r2SCAN meta-GGA predicts that WRu (Cmmm) (on the lattice of TaRu) has an electron-phonon coupling constant λ of 0.373 and an electronic mean free path ℓ at 300 K of 9.605 nm.

rVV10 gives Hf2ZrRh (P4/mmm) a formation energy of -0.45 eV atom⁻¹.

HSE06 hybrid DFT predicts that CdZn3O4 (P-4m2) (-1% uniaxial strain along [001]) has a cell volume per atom of 12.9 Å³/atom.

r2SCAN meta-GGA gives In2Al2N3P (Pmm2) a density of 4.969 g/cm3, an avg. NN distance r_NN of 2.060 Å, an a of 3.512 Å, a unit-cell edge length b of 6.903 Å, a lattice parameter c of 4.915 Å and a ⟨d_NN⟩ (In site, 3-fold coordination) of 2.185 Å.